| Crystal | Space group | System | Theory | Remark | Lowest optical phonon at the zone centre (negative if imaginary) [cm⁻¹] |
|---|---|---|---|---|---|
| AsIn2P | P-3m1, No. 164 | - | GFN1-xTB (tight binding) | doubtful: it relaxed to a cell whose proportions differ from the given one's by over 8% | 36.49 |
| AlCu2Ti3 | P4/mmm, No. 123 | - | PET-OMat-S (machine-learned potential) | - | 107.6 |
| In2Lu6Pt | P-62m, No. 189 | - | PET-OMat-S (machine-learned potential) | - | 40.84 |
| BiHfPd | P-62m, No. 189 | - | PET-OMat-S (machine-learned potential) | - | -35.84 |
| PbSb2SrZn | Cmc21, No. 36 | - | PET-MAD-S 1.6 (machine-learned potential) | - | 38.66 |
| C12H10N2Te2 | P1, No. 1 | under 4.5 GPa | rVV10 | doubtful: the cell isn't fully relaxed | 57.64 |
| CoNi3Cu2 | P-3m1 | - | EAM (force field) | - | 111.2 |
| Al7AsN3P3 | Imm2, No. 44 | - | PET-OMAD-S (machine-learned potential) | - | 67.15 |
| AlCo6Cu3In2 | C2/m, No. 12 | - | GGA-PBEsol | - | 71.57 |
| C20H10N2 | P-1, No. 2 | - | PET-OMAD-S+D3(BJ) (machine-learned potential) | - | 36.46 |
| W2CoAl3 | R-3m | - | EAM (force field) | doubtful: it relaxed to a cell whose proportions differ from the given one's by over 8% | 70.37 |
| Zr4CrCN4 | I4mm | - | SevenNet-l3i5 (machine-learned potential) | - | -132.6 |
| BaCaPH | P63mc | - | optB88-vdW | - | 59.76 |
| Al4Ba | I4/mmm, No. 139 | (001) biaxial strain, ε = -1.5% | GGA-PBEsol | - | 89.42 |
| Ce2GeRh | P21/m, No. 11 | - | MACE-MPA-0 (machine-learned potential) | - | 54.39 |
| Al2GaS3 | C2/m, No. 12 | - | SevenNet-0+D3(BJ) (machine-learned potential) | - | 41.11 |